Computed values

| crystal | symmetry | functional | remark | net spin moment [μB per atom] |
|---|---|---|---|---|
| CdZnTe$_{2}$ | R3m, #160 | r2SCAN+rVV10 | - | 0.0 |
| PaZrAs$_{2}$ | R$\bar{3}$m, #166 | r2SCAN meta-GGA | - | 0.0 |
| NaTl$_{2}$CrF$_{6}$ | Fm$\bar{3}$m, #225 | r2SCAN meta-GGA | - | 0.3 |
| LuRh6SbAs3 | P-6m2 | r2SCAN meta-GGA | - | 0.0 |
| RuCl2F2 | P21/c | r2SCAN+rVV10 | the magnetic order is undecided | 0.0 |
| Na2CaO2 | Cc | r2SCAN meta-GGA | - | 0.0 |
| Mn6ZnInC2 | Fm-3m | r2SCAN meta-GGA | - | 0.0 |
| RhO(OH) | Pmn2$_{1}$, #31 | r2SCAN meta-GGA | - | 0.0 |
| Rb$_{2}$Li$_{2}$PtSe$_{3}$ | Immm, #71 | vdW-DF-cx | - | 0.0 |
| Sr4P2Te | R-3m | HSE06 hybrid DFT | - | 0.0 |
| RbSbO3 | R-3 | optB86b-vdW | - | 0.0 |
| CaAlAcO$_{4}$ | I4mm, #107 | r2SCAN meta-GGA | - | 0.0 |
| Cs$_{3}$BiSb$_{6}$ | R3c, #161 | r2SCAN+rVV10 | - | 0.0 |
| epsilon-ZrH2 | I4/mmm | GGA-PBE | - | 0.0 |
| YThB$_{4}$ | P6/mmm, #191 | r2SCAN meta-GGA | - | 0.0 |
| LiAlGeN$_{2}$ | P$\bar{3}$m1, #164 | r2SCAN+rVV10 | - | 0.0 |